compound; symmetry; case; functional; remark; result
triclinic Zr3HfS8; P1, #1; neutral zirconium vacancy (site 1 of 3), 24-atom simulation cell; DFT-PBEsol; -; "avg. 1NN radial relaxation around the defect (+ outward, − inward) 0.193 Å; largest displacement magnitude among host-lattice atoms 1.213 Å"
tetragonal ZrTiCN; P4/mmm, #123; (1 1 0) surface, 4.5 Å slab; r2SCAN+rVV10; -; N(E) within ~0.2 eV of EF 0.358 states/eV per atom
hexagonal GaInO3; P63/mmc, #194; germanium incorporated on the gallium sublattice, 16.7% Ge-doped; DFT-PBE; -; "cell length a 3.388 Å; unit-cell parameter c 12.21 Å; average distance from the impurity site to the 5 nearest atoms 1.900 Å; ΔV/V (per-atom volumes) 1.090 %"
triclinic GeSi3C; P1, #1; -; GFN1-xTB (tight binding); -; N(E) within ~0.4 eV of EF 0.081 states/eV per atom
layered hexagonal AlN; P63/mmc, #194; (11-20) surface, 8.3 Å slab; PET-MAD-S 1.6 (machine-learned potential); -; specific surface energy 2.3 J/m²
tetragonal WGeSi; I4mm, #107; (1 0 0) surface, 8.1 Å slab; DFT (LDA); -; N(E) within ~0.2 eV of EF 0.553 states/eV per atom
CaC2-II; -; (0 1 0) surface, 8.2 Å slab; DFT-PBEsol; -; "mean NN distance 1.666 Å; separation of the film's two opposite outermost atomic planes 6.897 Å; minimum distance between any two atoms 1.261 Å"
NiAs-type MnSe; -; silver incorporated on the manganese sublattice, sublattice concentration 1/18; DFT-PBE; -; energy of substitution 1.0 eV
ilmenite-type TiMnO3; -; neutral manganese on the titanium site, 40-atom simulation cell; revTPSS; -; "calculated largest spacing between adjacent energy levels near the Fermi level 0.888 eV; calculated energy separation between the highest filled and lowest empty states 0.888 eV"
t-ZrO2; -; phosphorus incorporated on the oxygen sublattice, 25% P-doped; DFT-r2SCAN; -; "unit-cell parameter c 6.918 Å; average distance from the impurity site to the 2 nearest atoms 2.646 Å; ΔV/V (per-atom volumes) 36.23 %"
trigonal In6SbAs2P3; P31m, #157; iron incorporated on the indium sublattice (next to 2 As, 1 P and 1 Sb), sublattice concentration 1/18; DFT-PBE; doubtful: the moment doesn't fit the electron count, so bands are partly filled on this k-mesh; "M_tot per cell 4.673 μ_B; maximum site-projected spin moment 3.111 μ_B"
monoclinic PbAl; C2/m, #12; -; DFT-PBEsol; -; volume per atom 24 Å^3/atom